Computed values

Fe substituting for Mn in MnCr2S4 (I41/amd) (1 in 4) was studied in DFT (LDA) (remark: doubtful), where its unit-cell parameter a equals 6.831 angstrom, its c equals 9.627 angstrom, its mean dopant–neighbour distance over the 4 closest atoms equals 2.139 angstrom and its relative change in mean atomic volume equals -1.188 %.